{"compound": "ZrRuP", "space_group": "Pnma", "system": "(010) surface, 5.8 Å film", "method": "vdW-DF-C09", "remark": "doubtful: it includes the strain energy of another functional's geometry", "E_surf [J/m²]": 2.83}